Simulation summary

- trigonal Zn3Mg3S5Se (space group P3m1): r2SCAN+D3(BJ) CBM effective mass 0.22 m₀
- Ag2SiS3 (space group Cmc21): AM05 CBM effective mass 0.21 m₀
- tetragonal PdLiCsH2 (space group I4mm): mBJ CBM effective mass 0.45 m₀
- monoclinic CuAuRb2Se2 (space group C2/m): r2SCAN+D3(BJ)-ATM+SOC CBM effective mass 0.39 m₀
- RbTlSe (space group R3m): PBEsol CBM effective mass 0.56 m₀
- trigonal ZrAs2O6F2 (space group P-3m1): rVV10 CBM effective mass 0.57 m₀
- monoclinic AuKCsP (space group P2_1/m): r2SCAN CBM effective mass 0.37 m₀
- rhombohedral PtCoBr6 (space group R-3): HSE06 CBM effective mass 0.86 m₀
- NaAlSe2 (space group I-42d): PBEsol CBM effective mass 0.21 m₀
- cubic PbIrZrLi (space group F-43m): MS2 CBM effective mass 5.21 m₀
- tetragonal GaAg2LaS4 (space group I-4): HSE12s CBM effective mass 0.32 m₀
- orthorhombic ordered Cd0.25Hg0.75S0.75Te0.25 (space group Pmn2_1): HISS CBM effective mass 0.09 m₀